* Y₆CSe₃S₂ (space group C2/m), (010) slab, 17.4 Å slab: optB86b-vdW vacuum work function 3.1 eV
* Zr₃Ni₂Ge₄ (space group C2/m), (010) slab, 8.0 Å slab: PBEsol vacuum work function 4.3 eV
* MgHfZrZn (space group P4mm), (110) surface, 6.5 Å film: EV93 vacuum work function 3.3 eV
* Ru (space group Fm-3m), (110) surface, 12.0 Å film: r2SCAN vacuum work function 4.4 eV [experiment: Ru (hexagonal close packed, P63/mmc): work function 4.71 eV]
* InCu₃Au (space group Imma), (100) slab, 8.2 Å slab: GAM vacuum work function 4.3 eV
* InPt₅, (010)-oriented film, t ≈ 12 Å, outermost Pt atoms replaced with Ag: BLYP vacuum work function 3.7 eV
* Mo₄W₃Ta₂ (space group P3̄m1), (112̄0) slab, 6.7 Å slab: r²SCAN+SOC vacuum work function 4.7 eV
* AgTa₂F₁₂ (space group P1̄), two-dimensional crystal, 1 ML: HSE12s vacuum work function 9.6 eV
* ZnCuPtTa (space group F4̄3m), (110) slab, 17.4 Å slab: LDA vacuum work function 5.0 eV
* AgAu₈Pd₂ (space group C2/m), (100) slab, 14.0 Å slab: SG4 vacuum work function 4.8 eV
* Pd3Bi (space group Pmma), (100) surface, 7.0 Å film: HSE12 vacuum work function 4.6 eV
* Al₂MnTi (space group P4/mmm), (110) slab, 3.9 Å slab: SOGGA vacuum work function 4.2 eV
* Zn₅Zr₄Ca (space group P4/mmm), (101) slab, 6.6 Å slab: GAM vacuum work function 3.5 eV
* In₃NiPt₂La₃ (space group P6̄2m), (101̄0) slab, 6.6 Å slab: r2SCAN vacuum work function 2.6 eV
* Bi₆AuPd (space group R3̄), (112̄0) slab, 10.5 Å slab: HSE06 vacuum work function 4.1 eV
* Zr6C5 (space group C2/m), (110) surface, 9.5 Å film: r2SCAN vacuum work function 2.5 eV
* Ni₅Ge (space group C2/m), (100) slab, 7.4 Å slab: r²SCAN+rVV10 vacuum work function 4.5 eV
* NpO₂F₂ (space group R3̄m), two-dimensional crystal, 1 ML: rev-vdW-DF2+SOC (remark: doubtful) vacuum work function 7.5 eV
* CoHf₂Si₂ (space group C2/m), (010) slab, 3.8 Å slab: PBEsol vacuum work function 4.5 eV
* Ag₂AsS₃ (space group Imm2), (010) slab, 17.1 Å slab: r2SCAN vacuum work function 5.6 eV
* ScZr2In3 (space group Cmmm), (100) surface, 6.6 Å film: HSE06 vacuum work function 3.8 eV
* TiHfGe (space group I4/mmm), (001) slab, 14.7 Å slab: PBEsol vacuum work function 3.4 eV
* Ag₂FeLa₅, (010)-oriented film, slab thickness of about 12 Å, indexed in the ordered cell, La atoms nearest the surface replaced with Ce: r2SCAN vacuum work function 3.1 eV
* TiS₂ (space group C2/m), two-dimensional crystal, 3-layer stack: LDA vacuum work function 6.0 eV
* Ni₄PdCo₂ (space group R3̄m), (112̄0) slab, 3.8 Å slab: r²SCAN+rVV10 vacuum work function 4.5 eV
* Fe₃Sc₂Si (space group P6₃/mmc), (101̄0) slab, 8.5 Å slab: HSE06 (remark: doubtful) vacuum work function 3.5 eV
* Ir₂YB₂ (space group Fddd), (010) slab, 6.9 Å slab: r²SCAN+SOC vacuum work function 4.7 eV
* FePtO₂ (space group R3̄m), (112̄0) slab, 4.2 Å slab: r2SCAN vacuum work function 4.7 eV
* Ga₂Mg₄N (space group I4₁/amd), (110) slab, 7.5 Å slab: r²SCAN+D4 vacuum work function 3.7 eV
* Zn₂Au₂Ni, (001)-oriented film, ca. 11 Å thick, in the ordered crystal's own setting: LDA vacuum work function 4.2 eV
* TiSi2-type Al₂Ru, (001) slab, 11.0 Å slab: PBEsol vacuum work function 4.6 eV
* Ni2AgCuIn2 (space group P3m1), (11-20) surface, 6.5 Å film: TM vacuum work function 4.5 eV